{"formula": "AsPr4S3", "sg": "No. 166", "case": "no spin", "xc": "r2SCAN meta-GGA", "remark": "4f levels left out", "computed Eg [eV]": 0.00}